Calculated properties

formula	space group	case	lab value	functional	remark	result
tetragonal Hf1 Ir1	No. 123	-	-	WC	-	D(E) averaged from about 0.2 eV below to about 0.2 eV above E_F 0.761 states/eV per atom; average v_F 5.061 10⁵ m/s
hexagonal Ga1 Na1 Si1	No. 194	-	-	HSE06	-	V/N 22.9 Å^3/atom
NbCo2Cu	Fm-3m	-	-	HSE03	doubtful: a missing or small moment may come from starting with too little spin, or none	lowest optical phonon frequency at Γ (imaginary shown as negative) 210.2 cm⁻¹
cubic aluminium nitride (AlN)	No. 225	+2.4% shear strain between [110] and [001]	unstrained AlN (phase not stated): band gap = 6.2 eV (298 K, second group's measurement, ±0.1 eV, optical absorption)	PBEsol	-	calculated band-gap energy 4.31 eV
trigonal C2 Ge2 Ti3 V1	No. 156	-	-	LDA	-	D(E) averaged from about 0.2 eV below to about 0.2 eV above E_F 0.553 states/eV per atom
In4N3As	Pmm2	-	-	HSE06	-	D(E) averaged from about 0.2 eV below to about 0.2 eV above E_F 0.074 states/eV per atom
trigonal Ag2 Rh3 Sb1	No. 164	-	-	HSE06	-	bulk modulus B 177 GPa
VRhSb	F-43m	at 7.5 GPa	-	PBEsol	without LO-TO splitting	top zone-centre optical mode 247 cm⁻¹